Simulation summary

| Formula | Space group | Functional | Remark | Result |
|---|---|---|---|---|
| rhombohedral Ag3Sn3Se8 | R-3m, no. 166 | r2SCAN+rVV10 | - | product of resistivity and electron mean free path along the least favourable axis 62.5 ×10⁻¹⁶ Ω m²; spin polarization P of the electric current -21 % |
| trigonal MgZnMnF6 | P-31c, no. 163 | r2SCAN+U | - | zinc 3d occupation number per atom 10; DOS-weighted average of E − E_VBM over occupied Zn 3d states -4.26 eV; manganese 3d occupation number per atom 5.1; DOS-weighted average of E − E_VBM over occupied Mn 3d states -1.38 eV; fluorine 2p occupation number per atom 5.8; DOS-weighted average of E − E_VBM over occupied F 2p states -4.06 eV |
| monoclinic C6H18Br4N2Po | Cc, no. 9 | r2SCAN+rVV10 | - | nitrogen 2p occupation number per atom 3.7; DOS-weighted average of E − E_VBM over occupied N 2p states -9.12 eV; hydrogen 1s occupation number per atom 0.6; DOS-weighted average of E − E_VBM over occupied H 1s states -6.49 eV; carbon 2p occupation number per atom 3.0; DOS-weighted average of E − E_VBM over occupied C 2p states -5.66 eV |
| Pb4CdTe5 | I4/mmm | r2SCAN+rVV10 | - | energy above hull (E_hull) 39 meV/atom; energy of cohesion 3.08 eV atom⁻¹; ρ_calc 7.96 g/cm^3; formation enthalpy with spin-orbit coupling -0.386 eV atom⁻¹ |
| Tl2AsHS4 | P1 | r2SCAN+rVV10 | - | DOS effective mass m_d* of the conduction band 1.8 mₑ; effective density of states in the conduction band at 300 K 5.9e+19 per cm³; E_CB2 − E_CB1 0.47 eV; valence-band hole effective mass 0.81 mₑ; density of states effective mass of holes 1.3 mₑ; valence band effective density of states N_v at 300 K 3.7e+19 per cm³ |
| tetragonal CrRh2Cu | P4/mmm, no. 123 | DFT (r2SCAN) | - | product of resistivity and electron mean free path along the least favourable axis 18.9 ×10⁻¹⁶ Ω m² |
| monoclinic MnPd6Au2 | C2/m, no. 12 | DFT (r2SCAN) | - | modulus of elasticity in shear 53.5 GPa; Young's modulus 145 GPa; Poisson ratio 0.36; ρ_calc 13 g/cm^3; K 168 GPa; universal anisotropy factor A_U 1.2 |
| trigonal Li2GeF6 | P321, no. 150 | r2SCAN+SOC | - | electronic band gap at the r2SCAN+SOC level 7.54 eV |
| tetragonal Ru2Zn2P | P4/mbm, no. 127 | DFT (r2SCAN) | - | unscreened plasma energy of the conduction electrons 4.01 eV; minimum Drude plasma frequency over polarization directions 2.47 eV; lowest plasmon energy 16.41 eV; total solar absorptance of an opaque surface 48 %; daylight transmittance of a 10 nm film 26 %; spectral extent of optical hyperbolicity 1.12 eV |
| TlUSbO6 | Imma | DFT (r2SCAN) | - | electron effective mass along b 11 mₑ; electron effective mass m_e* along the a direction 20 mₑ |
| monoclinic Sc4CTe2Se | P2/m, no. 10 | DFT (r2SCAN) | metallic, and in good metals electrons carry most of the heat | bulk-to-shear modulus ratio 1.51; longitudinal acoustic velocity 5.55 km/s; shear-wave speed c_s 3.29 km/s; Debye-averaged speed of sound 3.64 km/s; Debye temperature θ_D 395 K; theoretical minimum κ_L 0.89 W/m-K |
| monoclinic KBiCrCl6 | C2/c, no. 15 | r2SCAN+U+rVV10 | - | DOS effective mass m_d* of the conduction band 4.9 mₑ; effective density of states in the conduction band at 300 K 2.7e+20 per cm³; ΔE to next CB (same spin) 0.00 eV; spin splitting between the conduction band edges 0.92 eV; valence-band hole effective mass 24 mₑ; density of states effective mass of holes 8.6 mₑ |
| rhombohedral Cs8H5F3 | R-3m, no. 166 | hybrid DFT (HSE06) | - | calculated minimum direct band gap 3.58 eV; calculated band-gap energy (incl. SOC) 3.58 eV |
| monoclinic NH4Ga(NH3)F4 | C2/m, no. 12 | r2SCAN+rVV10 | - | hole effective mass along [010] 1.6 mₑ; hole effective mass m_h* at 2° from [100] 7.9 mₑ |
| C7H13Cl2N3OPt | P-1 | r2SCAN+rVV10 | - | ΔH_f -0.3 eV atom⁻¹ |
| orthorhombic Ba3(Te2O5)(TeO3)Br2 | Pnma, no. 62 | r2SCAN shifted to the HSE06 gap | - | refractive index for 589 nm light polarised parallel to the a-axis 1.94; refractive index for 589 nm light polarised parallel to the b-axis 2.00; c-axis refractive index at 589 nm 1.94 |
| Ni8Al | I4/mmm | DFT (r2SCAN) | - | volume magnetization μ_0M 0.49 T; electron spin polarisation at ε_F -58 % |
| monoclinic K3PaV2S6 | C2/m, no. 12 | DFT (r2SCAN) | - | DOS effective mass m_d* of the conduction band 33 mₑ; effective density of states in the conduction band at 300 K 4.7e+21 per cm³; ΔE to next CB (same spin) 0.14 eV; valence-band hole effective mass 30 mₑ; density of states effective mass of holes 29 mₑ; valence band effective density of states N_v at 300 K 3.9e+21 per cm³ |
| Ti6IrCu | I4/mmm | DFT (r2SCAN) | - | plasma frequency 2.98 eV; rms Fermi velocity ⟨v_F²⟩^(1/2) 2.28 ×10⁵ m/s; ρ_0 × λ 13.9 ×10⁻¹⁶ Ω m²; minimum plasma frequency 2.61 eV; maximum plasma frequency 3.14 eV; figure of merit ρλ along the optimal transport axis 12.7 ×10⁻¹⁶ Ω m² |
| orthorhombic CsErCdSe3 | Cmcm, no. 63 | r2SCAN+rVV10 shifted to the HSE06 gap | - | refractive index extrapolated to infinite wavelength 2.31; electronic contribution to the dielectric constant 5.36; 589 nm refractive index 2.45; Δn (long-wavelength limit) 0.129; birefringence value (Δn) at λ = 589 nm 0.167; Abbe coefficient 12 |
| cubic Ba4CeZr3O12 | Im-3m, no. 229 | DFT (r2SCAN) | - | mean Bader effective charge Q_B of Ba 1.59 e; mean Bader effective charge Q_B of Ce 2.32 e; mean Bader effective charge Q_B of Zr 2.64 e; mean Bader effective charge Q_B of O -1.38 e |
| spinel CuFeRh4S8 | - | DFT (r2SCAN) | - | minimum iron–sulfur bond distance d_min 2.28 Å; minimum copper–sulfur bond distance d_min 2.31 Å; minimum rhodium–sulfur bond distance d_min 2.35 Å |
| monoclinic BaCe(PO4)2 | C2/c, no. 15 | r2SCAN+SOC | - | valence-band spin splitting 0.00 meV; valence-band spin-splitting coefficient α 0.00 eV Å; magnitude of the conduction-band spin splitting 0.00 meV; conduction-band spin-splitting constant α 0.00 eV Å |
| orthorhombic Bi2ZnB2O7 | Pba2, no. 32 | DFT (r2SCAN) | - | mean Bader basin volume V_Bader of Bi 18.8 Å³; mean Bader basin volume V_Bader of Zn 10.4 Å³; mean Bader basin volume V_Bader of B 1.4 Å³; mean Bader basin volume V_Bader of O 13.6 Å³ |
| monoclinic Co5Mn3O16 | Cm, no. 8 | r2SCAN+U | - | electron band mass 26.00 mₑ |
| orthorhombic Mg6InSn5 | Immm, no. 71 | DFT (r2SCAN) | - | mean Bader effective charge Q_B of Mg 1.46 e; mean Bader effective charge Q_B of In -1.16 e; mean Bader effective charge Q_B of Sn -1.52 e |
| tetragonal CrRhSnO6 | P42nm, no. 102 | r2SCAN+U | - | mean Bader basin volume V_Bader of Cr 7.2 Å³; mean Bader basin volume V_Bader of Rh 10.6 Å³; mean Bader basin volume V_Bader of Sn 9.7 Å³; mean Bader basin volume V_Bader of O 11.5 Å³ |
| tetragonal Ta2Pt9In | P4/mmm, no. 123 | DFT (r2SCAN) | - | Ta 5d partial density of states at the Fermi level per eV per Ta atom 1.44; Pt 5d partial density of states at the Fermi level per eV per Pt atom 0.31; In 5s partial density of states at the Fermi level per eV per In atom 0.011; In 5p partial density of states at the Fermi level per eV per In atom 0.55 |
| Sc2TiAl3 | P63/mmc | DFT (r2SCAN) | - | d_NN(Al–Al) 2.67 Å; minimum titanium–aluminum bond distance d_min 2.71 Å; minimum scandium–aluminum bond distance d_min 3.03 Å |
| HoNi5Si3 | Pnma | DFT (r2SCAN) | - | ΔH_f -0.7 eV atom⁻¹ |
| monoclinic AgPaSe3 | C2/m, no. 12 | hybrid DFT (HSE06) | - | calculated E_g 1.8 eV |
| triclinic KSnSe3 | P-1, no. 2 | r2SCAN+rVV10 shifted to the HSE06 gap | - | principal refractive index at 589 nm (8° from b) 2.47; refractive index at 589 nm in a direction 22° from the a axis 2.89; index of refraction at 589 nm almost perpendicular to the ab-plane 3.22 |